Simulation summary

RPA@r²SCAN run on AsOF in P21, relaxed from P21 (remark: doubtful: it includes the strain energy of another functional's geometry) finished: formation energy from the elements = -1.7 eV per atom
RPA@r²SCAN run on IrCuZnGa in I-4m2 finished: formation energy from the elements = -0.3 eV per atom
PET-MAD-S 1.6 (machine-learned potential) run on Al10N8AsP in C222 finished: formation energy from the elements = -1.3 eV per atom
r2SCAN run on CaSrSc4O8 in P-31m finished: formation energy from the elements = -3.4 eV per atom
SevenNet-l3i5 (machine-learned potential) run on stillwellite-type calcium borophosphate finished: formation energy from the elements = -2.7 eV per atom
TM run on NbCr8 in I4/mmm (remark: doubtful: it includes the strain energy of another functional's geometry) finished: formation energy from the elements = 0.1 eV per atom
r2SCAN run on CaFe2B2 in I4/mmm finished: formation energy from the elements = -0.2 eV per atom
r2SCAN run on HfCu5Au4 in C2/m finished: formation energy from the elements = -0.2 eV per atom
HSE06 run on Sr2Ni3ZnGa4 in P-4m2 (remark: doubtful: it relaxed to a cell whose proportions differ from the given one's by over 8%) finished: formation energy from the elements = -0.3 eV per atom
HSE06 run on WMoRuIr5 in Pmm2 (remark: doubtful: it includes the strain energy of another functional's geometry) finished: formation energy from the elements = -0.3 eV per atom
AM05 run on LuFeGa5 in P4/mmm (remark: doubtful: it includes the strain energy of another functional's geometry) finished: formation energy from the elements = -0.4 eV per atom
r²SCAN+rVV10 run on Sc4Bi2PSe in P4/mmm (remark: doubtful: it includes the strain energy of another functional's geometry) finished: formation energy from the elements = -1.2 eV per atom
vdW-DF2 run on ZrCuGe in P4/nmm (remark: doubtful: it includes the strain energy of another functional's geometry) finished: formation energy from the elements = -0.3 eV per atom
PET-OMat-S (machine-learned potential) run on RbNbBr3 in P63/mmc finished: formation energy from the elements = -1.2 eV per atom
SCAN run on MoCr3Al2C2 in P3m1 (remark: doubtful: it includes the strain energy of another functional's geometry) finished: formation energy from the elements = -0.1 eV per atom
HSE06 run on YTiVIr2 in I-4m2 finished: formation energy from the elements = -0.8 eV per atom